Simulation summary

ordered HfSe0.75S1.25 in Cm, No. 8, nanosheet, 2 layers
functional: PBE+D3(BJ)
electron affinity: 5.1 eV

Mn3Sn in P63/mmc, No. 194, Pb_Sn, 1 in 6
functional: GGA-PBEsol
substitution energy: 1.3 eV

CuSnO2 in P4mm, No. 99, nanosheet, 4 layers
functional: GGA-PBE
remark: doubtful
density of states within about 0.2 eV of the Fermi level: 0.414 states/eV per atom

α-tungsten trioxide in P4/nmm, No. 129, neutral V_O (next to 2 W), 32-atom cell, W-rich
functional: GGA-PBE
formation energy: 0.8 eV

GaAl2BN4 in Aem2, No. 39, neutral V_Ga, 32-atom cell, from the pure elements
functional: GGA-PBE
formation energy: 5.9 eV

YScPb in I4/mmm, (100) surface, 4.5 Å film
functional: GGA-PBE
density of states within about 0.2 eV of the Fermi level: 1.722 states/eV per atom

YSc4Al2N7 in Cm, neutral Sc vacancy (site 4 of 4), 42-atom cell, from the pure elements
functional: GGA-PBEsol
formation energy: 9.2 eV

WMoS2Se2 in Pm
functional: GLLB-SC
remark: doubtful
mean electron effective mass: 0.78 m_e

GaAl2 in C2/m, No. 12, (100) surface plane, 14.0 Å film
functional: GGA-PBEsol
mean distance to the nearest neighbour: 2.830 Å
distance between the film's outermost nuclei: 11.87 Å
shortest distance between two atoms: 2.827 Å

SnSeS in Imma, No. 74, (110) surface plane, 5.3 Å film
functional: revPBE+D3(BJ)
ionization energy: 5.4 eV

GaAlO3 in P21, N substituting for O (next to 1 Al and 2 Ga), 16.7% N
functional: GGA-PBE
net spin moment of the cell: 1 μB
largest spin moment on one atom: 0.287 μB

ordered ZnSe0.4Te0.6 in R3m, No. 160, (11-20) surface plane, 4.3 Å film
functional: GGA-PBE
surface energy: 0.2 J/m2